With HSE06 hybrid DFT, we obtain for the (11-20) surface of CaMg2(SO4)3 (space group P63/m) (ending in 2 O over 2 O, S and 2 S, from the bulk band edges) an ionization potential of 10.4 eV. Calculations on the (100) surface of changchengite (BiIrS) (BiS-terminated, with Ir beneath, from the bulk band edges) with HSE06 hybrid DFT yield an ionization potential of 5.2 eV. Calculations on the trigonal GaGeO₃(10-10) surface (space group P-31m, #162) (GaO₂-terminated, with Ge₂O₂ beneath, from the bulk band edges) with HSE06 hybrid DFT yield an ionization potential of 7.5 eV. With r2SCAN meta-GGA, we obtain for the tetragonal Mg₂SnGeP₄(001) surface (space group I-4, #82) (terminated by a half layer of P, with MgSn beneath, from the bulk band edges) an ionization potential of 5.6 eV. With HSE06 hybrid DFT, we obtain for the cubic AgGaCr₄S₈(110) surface (space group F-43m, #216) (terminated by S (out of CrS), with Cr (out of CrS), S, AgGaCr₂S₄, S and CrS beneath, from the bulk band edges) an ionization potential of 6.2 eV. Calculations on the orthorhombic CdZnSe₂(001) surface (space group Pnma, #62) (Se-terminated, with Cd beneath, from the bulk band edges) with r2SCAN+rVV10 yield an ionization potential of 5.7 eV. Calculations on the (0001) surface of GdOF (space group R-3m) (ending in F over Gd, from the bulk band edges) with r2SCAN meta-GGA yield an ionization potential of 6.7 eV. With r2SCAN meta-GGA, we obtain for the monoclinic Sr₂CaIrO₆(10-1) surface (space group P2₁/c, #14) (O-terminated, with O beneath, from the bulk band edges) an ionization potential of 5.3 eV. With r2SCAN meta-GGA, we obtain for the (001) surface of open-framework silicon (Si24) (space group Cmcm, #63) (Si-terminated, with Si and Si beneath, from the bulk band edges) an ionization potential of 4.8 eV. When Si (Fd-3m) is measured, the ionisation energy is 5.15 eV (single crystal, (001) face, 2x1 reconstructed clean surface). Calculations on the monoclinic C₄H₁₄CdCl₄N₂(011) surface (space group P2₁/c, #14) (Cl-terminated, with Cd₂Cl₂ beneath, from the bulk band edges) with HSE06 hybrid DFT yield an ionization potential of 8.1 eV. With r2SCAN+U, we obtain for the (001) surface of Ba3Cr2O8 (space group C2) (ending in Ba over 3 O, from the bulk band edges) an ionization potential of 2.4 eV. With r2SCAN meta-GGA, we obtain for the monoclinic V₂WO₈(010) surface (space group Cm, #8) (V₂WO₈-terminated, with V₂WO₈ beneath, from the bulk band edges) an ionization potential of 8.0 eV.